According to PBEsol, Na2LiSb in F-43m has a hole effective mass (harmonic mean over directions) of 0.222 m_e, an isotropic shear modulus μ (Hill approximation) of 13.83 GPa, an E$_{VRH}$ of 35.23 GPa, a single-crystal elastic constant C11 of 35.88 GPa and a single-crystal elastic constant C12 of 21.00 GPa.
According to AK13, MgRb$_2$ICl$_3$ in #71 has a hole effective mass (harmonic mean over directions) of 1.829 m_e.
At the PBEsol level, ordered Mg$_{0.2}$Zn$_{0.8}$S in #160 shows a hole effective mass (harmonic mean over directions) of 0.439 m_e, an isotropic shear modulus μ (Hill approximation) of 29.47 GPa, an E$_{VRH}$ of 78.03 GPa, a single-crystal elastic constant C11 of 122.5 GPa and a single-crystal elastic constant C12 of 52.94 GPa.
At the PBEsol level, AlGa$_4$P$_4$As in #44 shows a hole effective mass (harmonic mean over directions) of 0.222 m_e, an isotropic shear modulus μ (Hill approximation) of 49.37 GPa, an E$_{VRH}$ of 123.4 GPa, a Poisson's ratio (Hill) of 0.250 and an empirically estimated Vickers hardness of 7.454 GPa.
At the WC level, rubidium gold iodide (Rb$_4$AuI$_3$) in #65 (remark: doubtful) shows a hole effective mass (harmonic mean over directions) of 4.204 m_e.
At the PBEsol level, ordered Ga$_{0.8}$Al$_{0.2}$P in #119 shows a hole effective mass (harmonic mean over directions) of 0.234 m_e, an isotropic shear modulus μ (Hill approximation) of 51.41 GPa, an E$_{VRH}$ of 128.5 GPa, a single-crystal elastic constant C11 of 163.5 GPa and a single-crystal elastic constant C12 of 31.47 GPa.
At the PBEsol level, Rb$_2$HOCl in #11 (remark: doubtful) shows a hole effective mass (harmonic mean over directions) of 7.714 m_e.
According to r2SCAN, cadmium mercury zinc selenide (Cd$_3$HgZn$_2$Se$_6$) in #8 has a hole effective mass (harmonic mean over directions) of 0.205 m_e, a Γ-point frequency of the computational cell's topmost phonon branch of 218.4 cm-1 and a formation energy referenced to the P3m1 phases of Hg$_2$ZnSe$_3$ and Cd$_2$ZnSe$_3$ of 1.429 meV/atom.
At the r²SCAN+SOC level, Pb$_2$Cs$_2$I$_4$ClBr in #38 shows a hole effective mass (harmonic mean over directions) of 0.170 m_e.
At the LDA level, LaSeF in #187 shows a hole effective mass (harmonic mean over directions) of 0.461 m_e, an isotropic shear modulus μ (Hill approximation) of 48.10 GPa, an E$_{VRH}$ of 123.6 GPa, a single-crystal elastic constant C11 of 186.7 GPa and a single-crystal elastic constant C12 of 97.28 GPa.
According to HLE17, ordered Hg$_{0.5}$Zn$_{0.5}$Se in #26 has a hole effective mass (harmonic mean over directions) of 0.240 m_e.
At the r2SCAN level, NaCl-type CsF (-0.8% uniaxial strain along [001]) (remark: doubtful) shows a hole effective mass (harmonic mean over directions) of 1.895 m_e.
According to LDA, YRbSeTe in #160 has a hole effective mass (harmonic mean over directions) of 0.366 m_e.
According to HLE16, Mg2SiGePSb3 in P1 has a hole effective mass (harmonic mean over directions) of 0.220 m_e.
At the PBEsol level, potassium thallium copper bromide (KTlCu$_2$Br$_4$) in #23 shows a hole effective mass (harmonic mean over directions) of 2.123 m_e, an isotropic shear modulus μ (Hill approximation) of 5.00 GPa, an E$_{VRH}$ of 13.30 GPa, a Γ-point frequency of the computational cell's topmost phonon branch of 305.9 cm-1, a Poisson's ratio (Hill) of 0.329 and a v$_L$ (polycrystal) of 2.002 km s⁻¹.
According to HSE06, NaRbTeI$_6$ in #149 (remark: doubtful) has a hole effective mass (harmonic mean over directions) of 5.008 m_e.
According to PBEsol, YScInN3 in P3m1 (remark: doubtful) has a hole effective mass (harmonic mean over directions) of 0.411 m_e.
According to PBEsol, CsRb3Na4Se2Te2 in I4mm has a hole effective mass (harmonic mean over directions) of 0.989 m_e, an isotropic shear modulus μ (Hill approximation) of 9.72 GPa, an E$_{VRH}$ of 24.83 GPa, a Γ-point frequency of the computational cell's topmost phonon branch of 202.8 cm-1, a formation energy referenced to the P4mm phases of Rb$_2$Na$_2$SeTe and Cs$_2$Na$_2$SeTe of 0.543 meV/atom and a Poisson's ratio (Hill) of 0.278.
At the r²SCAN+D3(BJ) level, Cd$_5$OTe$_4$ in #119 shows a hole effective mass (harmonic mean over directions) of 0.674 m_e.
At the PBEsol level, GaAl2As3 in Pmn21 shows a hole effective mass (harmonic mean over directions) of 0.183 m_e, an isotropic shear modulus μ (Hill approximation) of 40.78 GPa, an E$_{VRH}$ of 102.8 GPa, a Poisson's ratio (Hill) of 0.260 and an empirically estimated Vickers hardness of 6.157 GPa.
At the BLYP level, rubidium potassium gold arsenide (RbKAuAs) in #40 (remark: doubtful) shows a hole effective mass (harmonic mean over directions) of 1.673 m_e.
According to optB88-vdW, ordered GeSe$_{0.75}$S$_{0.25}$ in #8 has a hole effective mass (harmonic mean over directions) of 0.836 m_e.
At the HSE06 level, ordered Cd$_{0.25}$Mg$_{0.75}$O in #115 (remark: doubtful) shows a hole effective mass (harmonic mean over directions) of 1.448 m_e.
According to r2SCAN, Fr2CuAgS4 in Amm2 (remark: doubtful) has a hole effective mass (harmonic mean over directions) of 1.966 m_e.
According to HSE06, RbCsSeF$_6$ in #156 (remark: doubtful) has a hole effective mass (harmonic mean over directions) of 4.115 m_e.
According to r2SCAN, CdZn4Se3Te2 in R3m has a hole effective mass (harmonic mean over directions) of 0.299 m_e.
At the r2SCAN level, ordered Cd$_{0.25}$Zn$_{0.75}$O in #38 shows a hole effective mass (harmonic mean over directions) of 0.417 m_e.
At the LDA level, MgGeP$_2$O$_8$ in #12 (remark: doubtful) shows a hole effective mass (harmonic mean over directions) of 1.802 m_e.
According to r2SCAN, SrSbNO$_2$ in #46 has a hole effective mass (harmonic mean over directions) of 1.262 m_e.
At the PBEsol level, HgLaPO in #129 (remark: doubtful: the gap is so narrow that the bands may be inverted) shows a hole effective mass (harmonic mean over directions) of 0.290 m_e.
According to PBEsol, cadmium zirconium nitride (CdZrN$_2$) in #166 (remark: doubtful) has a hole effective mass (harmonic mean over directions) of 0.602 m_e.
At the GLLB-SC level, calcium magnesium telluride (CaMg$_3$Te$_4$) in #221 shows a hole effective mass (harmonic mean over directions) of 0.342 m_e.